compound  space group  system  method  remark  result  measured
Hf2Os2Pt2Ti  I4/mmm  -  DFT (r2SCAN)  -  formation energy -0.85 eV/atom  -
La2Gd4O9  C2/m  -  DFT (r2SCAN)  -  shear modulus 56 GPa; Young's modulus 148 GPa  -
Cu5Pt27  I4/mmm  -  DFT (r2SCAN)  -  bulk modulus 256 GPa  -
B2Ti(001) surface  C2/m  -  DFT (r2SCAN)  -  work function 4.85 eV  B2Ti (P6/mmm): work function 3.95 eV (Richardson constant A = 35 A/cm2/K2, thermionic emission)
Ti2TaC2N  P63/mmc  (10-18) surface  DFT (r2SCAN)  -  work function 4.02 eV  -
Hf4Ge2Si4SbTe  Amm2  -  DFT (r2SCAN)  -  net magnetic moment 0.00 μB/atom  -
BaGe3O9Si  P3  -  hybrid DFT (HSE06)  -  net magnetic moment 0.00 μB/atom  -
AsMn2Te  Pna2_1  -  DFT (r2SCAN)  -  volume 27.5 Å³/atom  -
HfMnO3  Pba2  -  r²SCAN+U  -  formation energy -3.11 eV/atom  -
Sc3Al5O12  Ia-3d  -  DFT (r2SCAN)  -  electron self-trapping energy 0.35 eV; depth of the self-trapped electron's level 1.08 eV; depth of the level of an electron self-trapped on Sc 1.08 eV  -
AgAsLi2S4(213) surface  I-4  -  r²SCAN+rVV10  may be polar  surface energy 0.52 J/m2  -
D019 AlZr3  -  -  DFT (r2SCAN)  -  density 5.92 g/cm³; energy above competing phases 9 meV/atom; cohesive energy 5.47 eV/atom; states at Fermi level 0.60 per eV per atom  AlZr3 (Pm-3m): density 5.971 g/cm³ (X-ray density)
Mg2N8Zr5  F222  -  DFT (r2SCAN)  -  shear modulus 125 GPa; Young's modulus 308 GPa  -
CuInGaO4  P2/m  -  hybrid DFT (HSE06)  -  net magnetic moment 0.00 μB/atom  -
Li4Ag5CuCd4In10S24  P1  -  DD-r²SCANH with spin-orbit coupling  -  calculated band gap 2.50 eV  -
Cr2GeO5(10-1) surface  C2/c  -  DFT (r2SCAN)  -  surface energy 1.42 J/m2  -
B1 FNa  -  -  r²SCAN+rVV10  -  density 2.92 g/cm³; energy above competing phases -625 meV/atom; cohesive energy 3.99 eV/atom  density 2.78 g/cm³ (villiaumite), cohesive energy 761 kJ/mol (heats of formation)
ordered RhIn0.8Al0.2(510) surface  C2/m  -  r²SCAN+rVV10  -  surface energy 1.57 J/m2  -
Cu2Se  P43212  -  DFT (PBEsol)  -  formation energy -0.04 eV/atom  Cu2Se (phase not stated): formation enthalpy -59.4 kJ/mol (298 K)
Cl8In2Mg3  P6_3mc  -  hybrid DFT (HSE06)  -  calculated least direct gap 4.40 eV; density 2.52 g/cm³; energy above competing phases 21 meV/atom  -
Al8MoW3Zn4  P2_1/m  -  r²SCAN+D4  -  volume 14.5 Å³/atom  -
Ca23O32RbTaZr3  Cm  -  r²SCAN0  -  calculated band gap 6.52 eV  -
Zn2InGaO5  R3m  -  DFT (r2SCAN)  -  hole self-trapping energy 0.25 eV; depth of the self-trapped hole's level 0.80 eV  -
Nb2ZnGa5  P-4m2  no spin  DFT (r2SCAN)  -  density 7.97 g/cm³; cohesive energy 3.91 eV/atom; states at Fermi level 0.245 per eV per atom  -